Calculated properties

At the r²SCAN on r²SCAN+rVV10 geometries level, a surface O atom (bonded to Si, and to Al of the adsorbate; 2.2 Å below the adsorbate-free surface's top heavy atom) beside reacted AlMe3 (split into C2H6Al (on O) and CH3 (on Si)) on amorphous SiO2 with 4.1 OH groups/nm² (adsorbed at a surface density of 0.69 × 10¹⁴ per cm²) (remark: one small patch, and a learned potential made the glass; the surface is metastable, as it has a lower form; other products may be lower) shows an O Bader charge (ground state) of -1.62 e and a Bader charge on O in the core-hole state, including the charge of the hole of -0.90 e.
According to r²SCAN on r²SCAN+rVV10 geometries, a surface O atom (bonded to 2 Al, and to Al of the adsorbate; level with the adsorbate-free surface's top heavy atom) beside the adsorbed product of the step O-H* + AlMe2Cl → O-AlMeCl* + CH4 on hydroxylated α-Al2O3(0001) (15.3 bridging OH/nm²) (adsorbed at a surface density of 0.73 × 10¹⁴ per cm²) (remark: the product may have lower forms) has an O Bader charge (ground state) of -1.65 e and a Bader charge on O in the core-hole state, including the charge of the hole of -0.93 e.
At the DFT-r2SCAN level, an Al atom occupying a Hf lattice site paired with a Sn atom occupying a Hf lattice site in monoclinic HfO2 (defect charge of -3) shows a net atomic charge from Bader analysis for one O atom 0.9 Å from the center of the defect of -1.43 e, a net atomic charge from Bader analysis for one O atom 2.1 Å from the center of the defect of -1.38 e, a net atomic charge from Bader analysis for one O atom 2.3 Å from the center of the defect of -1.41 e, a net atomic charge from Bader analysis for one O atom 2.7 Å from the center of the defect of -1.33 e, a net atomic charge from Bader analysis for one Hf atom 2.9 Å from the center of the defect of 2.61 e and a net atomic charge from Bader analysis for one Hf atom 3.0 Å from the center of the defect of 2.63 e.